Calculated properties

Q: What does PBE+U give for Eu2SrCl6 [P42/mnm]?
A: The formation energy per atom is -2.87 eV atom⁻¹.

Task: estimate the GGA-PBE result for BiFeLaO6Sc [R3, rhombohedral] (ε_biax = +2.4% in the (0001) plane).
Answer: net spin moment 0.50 Bohr magnetons per atom

Task: estimate the GGA-PBEsol result for Hf2ZrC3 (hafnium zirconium carbide) [I4/mmm, tetragonal] (lattice parameters set to Hf2TiC3 values).
Answer: lowest Γ-point phonon frequency excluding acoustic modes (imaginary reported as negative) 146.5 cm⁻¹

Q: What does GGA-PBEsol give for Nb3Mo3C4 [P4mm] (at 5 GPa)?
A: The N(E) within ~0.2 eV of E_F is 0.468 states/eV per atom.

Task: estimate the GGA-PBEsol result for GaAl3N4 (gallium aluminum nitride) [Pm, monoclinic] (ordered, space group Pm, 38% unlike pairs).
Answer: volume per atom 10.7 Å^3/atom

Q: What does GGA-PBEsol give for a sheet of GeSb2Te4 (-0.75% biaxial strain in its plane) (remark: doubtful)?
A: The electron affinity χ is 4.06 eV.

Q: What does PBE+SOC give for the Ta-Cu-Al compound TaCuAl2 [I4/mmm, tetragonal]?
A: The N(E) within ~0.2 eV of E_F is 1.063 states/eV per atom and the ⟨v_F⟩ is 2.652 10⁵ m/s.

Task: estimate the PBE+D3(BJ) result for AgFLuP [R3m, rhombohedral] (remark: without LO-TO splitting).
Answer: maximum zone-center phonon frequency (no LO-TO splitting) 301 cm⁻¹

Task: estimate the GGA-PBE result for NbWMoC3 (niobium tungsten molybdenum carbide) [P-6m2, hexagonal] (ordered, space group P-6m2, 0% unlike pairs).
Answer: N(E) within ~0.4 eV of E_F 0.377 states/eV per atom

Q: What does RPBE+D3 give for alpha-AsGaO4 (remark: doubtful)?
A: The hole effective mass (harmonic mean over directions) is 5.956 m_0.

Task: estimate the GGA-PBE result for TlPbI3 (thallium lead iodide) [Pm-3m, cubic] (pressurized to 2 GPa).
Answer: lowest Γ-point phonon frequency excluding acoustic modes (imaginary reported as negative) -40.79 cm⁻¹

Task: estimate the DFT-LDA result for α-MnS [Fm-3m, cubic] (lattice parameters set to MnSe values).
Answer: average nearest-neighbor distance 2.559 angstrom and average distance from the S site to its 6 nearest neighbors 2.559 angstrom

Q: What does SevenNet-0+D3(BJ) (machine-learned potential) give for ScInGa2O6 (scandium indium gallium oxide) [Cm, monoclinic] (under biaxial strain of +2% in the (001) plane, other dimensions fixed)?
A: The energy relative to the unstrained structure is 8.613 meV/atom and the ⟨σ_∥⟩ (tension positive) is 5.537 GPa.

Task: estimate the optB86b-vdW result for the Li-Au-Cd compound LiAu6Cd [P4/mmm, tetragonal].
Answer: volume per atom 17.2 Å^3/atom

Q: What does GGA-PBEsol give for cubic AgBr6Cs2Sb (ε_biax = -2% in the (001) plane)?
A: The energy relative to the unstrained structure is 5.097 meV/atom and the ⟨σ_∥⟩ (tension positive) is -1.240 GPa.

Task: estimate the GGA-PBE result for Ge2WO5 [C2/m].
Answer: hole effective mass (harmonic mean over directions) 2.803 m_0

Q: What does GGA-PBE give for CrAs [Pnma]?
A: The maximum local spin moment is 2.697 μB.
Experimentally, it has an ordered moment of 1.7 μB (MnP type, for Cr, double-helical magnetic order).

Q: What does PBE+D3(BJ) give for TaPtS4 (tantalum platinum sulfide) [P2/m, monoclinic]?
A: The N(E) within ~0.2 eV of E_F is 0.578 states/eV per atom.

Task: estimate the SevenNet-l3i5 (machine-learned potential) result for NiGe [Pm-3m].
Answer: second-order elastic constant C11 141.9 GPa, second-order elastic constant C12 147.8 GPa and second-order elastic constant C44 27.65 GPa

Task: estimate the GGA-PBE result for Ga3Al2P2As3 [R3m].
Answer: volume per atom 22.5 Å^3/atom

Task: estimate the GGA-PBE result for CoCrO4 (cobalt chromium oxide) [Cmcm, orthorhombic] (ε_biax = +0.8% in the (010) plane).
Answer: net spin moment 0.50 Bohr magnetons per atom

Q: What does r²SCAN give for HfTi2NbSi4 (hafnium titanium niobium silicide) [Pmmm, orthorhombic] (ε_biax = -1.2% in the (001) plane)?
A: The distance from Nb to its farthest first-shell neighbor is 2.914 angstrom and the strain along the (001) plane normal is 1.129 %.

Task: estimate the r²SCAN result for HfOs2 Laves phase (+0.75% [11-20] uniaxial strain).
Answer: N(E) within ~0.4 eV of E_F 0.833 states/eV per atom, energy relative to the unstrained structure 0.934 meV/atom and uniaxial stress (tension positive) 2.333 GPa

Task: estimate the WC result for TiMo3CN3 [P3m1].
Answer: N(E) within ~0.2 eV of E_F 0.579 states/eV per atom